Computed values

With r2SCAN+rVV10, we obtain for the reaction Ru(tmm)(CO)3 → Ru(tmm)(CO)2* + CO* (Ru(tmm)(CO)3 = tricarbonyl(trimethylenemethane)ruthenium) at a full inhibitor layer of bis(dimethylamino)dimethylsilane (bound by SiMe2(NMe2)2 → SiC6H17N2* + ½ H2; 2.0 per nm²) on Mo(110) (clean surface) (1.54 nm² cell) (remark: not checked against measurements; from a constrained structure, not a true saddle; the inhibitors move aside, over an unknown barrier; the top may be a constrained point on the way into the layer) a transition-state energy (relative to the separated reactants) of -0.14 eV and a shift of the transition-state energy by the inhibitor (inhibited less uninhibited surface, each at its best site) of 5.21 eV. Calculations on the reaction [C4H10O3P]* + Ru(tmm)(CO)3 → [C4H10O3P]Ru(tmm)(CO)2* + CO (Ru(tmm)(CO)3 = tricarbonyl(trimethylenemethane)ruthenium) at a full inhibitor layer of butylphosphonic acid (bound by BuPO3H2 + OH* → PC4H10O3* + H2O; 3.4 per nm²), less one molecule per cell, on amorphous SiO2 film surface with an areal OH density of 4.1/nm² (1.45 nm² cell) with optB88-vdW//r2SCAN+rVV10 (remark: not checked against measurements; an unconfirmed saddle; one patch of a glass that a learned potential made; the slab has a lower form) yield a transition-state energy (relative to the separated reactants) of 0.69 eV and an activation barrier (from the adsorbed state) of 1.64 eV. With r2SCAN+rVV10, we obtain for the reaction [C3H7O]* + Mo(CO)6 → [C3H7O]Mo(CO)5* + CO at a full inhibitor layer of isopropanol (bound by iPrOH → C3H7O* + ½ H2; 4.0 per nm²), less one molecule per cell, on W(110) (clean surface) (1.48 nm² cell) (remark: not checked against measurements; the top may be a constrained point on the way into the layer) a transition-state energy (relative to the separated reactants) of 0.29 eV. With optB88-vdW//r2SCAN+rVV10, we obtain for the reaction [C6H13S]* + Mo(CO)6 → [C6H13S]Mo(CO)5* + CO at a full inhibitor layer of hexanethiol (bound by HexSH + OH* → C6H13S* + H2O; 4.5 per nm²), less one molecule per cell, on amorphous Al2O3 film surface with an areal OH density of 7.2/nm² (1.11 nm² cell) (remark: not checked against measurements; one patch of a glass that a learned potential made; the slab has a lower form) a transition-state energy (relative to the separated reactants) of 1.62 eV, an activation barrier (from the adsorbed state) of 2.35 eV, a reaction energy (from the separated reactants to the adsorbed products) of 0.81 eV and a reaction energy (from the separated reactants to the separated products) of 0.81 eV. Calculations on the reaction N-H* + Ru(EtCp)2 → N-Ru(EtCp)* + EtCpH (Ru(EtCp)2 = bis(ethylcyclopentadienyl)ruthenium) at a full inhibitor layer of butanal (bound by butanal → C4H8O*; 0.9 per nm²) on NH2/NH-terminated amorphous Si3N4 (4.3 NH2/nm², 4.3 NH/nm²) (1.16 nm² cell) with rev-vdW-DF2//r2SCAN+rVV10 (remark: not checked against measurements; its edge-sharing tetrahedra may be unusually reactive; one patch of a glass that a learned potential made; the slab has a lower form) yield a transition-state energy (relative to the separated reactants) of 1.53 eV, an activation barrier (from the adsorbed state) of 2.48 eV, a shift of the transition-state energy by the inhibitor (inhibited less uninhibited surface, each at its best site) of -0.10 eV, a reaction energy (from the separated reactants to the adsorbed products) of 0.73 eV and a reaction energy (from the separated reactants to the separated products) of 1.78 eV. Calculations on the reaction Hf(NMe2)4 → C8H23HfN4* + H* (by C-H scission; Hf(NMe2)4 = tetrakis(dimethylamido)hafnium) at a full inhibitor layer of C6H6 (bound by C6H6 → C6H6*; 2.5 per nm²) on bare Ru(0001) (1.57 nm² cell) with optB88-vdW//r2SCAN+rVV10 (remark: not checked against measurements; includes a rearrangement of the surface; the inhibitors move aside, over an unknown barrier) yield a transition-state energy (relative to the separated reactants) of 0.59 eV, an activation barrier (from the adsorbed state) of 1.54 eV, a shift of the transition-state energy by the inhibitor (inhibited less uninhibited surface, each at its best site) of 3.31 eV and a reaction energy (from the separated reactants to the adsorbed products) of -0.22 eV. Calculations on the reaction Hf-O + H2O → Hf-OH + H-O of one molecule with one Hf-O bond in HfO2 glass (at one 2.21 Å bond picked as typical, with the attacked Hf bonded to 6 O, and the leaving O to 4 Hf at angles of 92°, 97° and 121° to the bond) with r2SCAN+rVV10 (remark: barely checked against measurements; a learned potential made the glass; other bonds change too; probably about 0.2 eV too low, to judge by coupled cluster on molecules; the search is unsure in glasses with a metal) yield a transition-state energy (relative to the free gas and the empty glass) of 1.32 eV and an activation barrier (from the molecule's lowest state beside the bond) of 0.47 eV.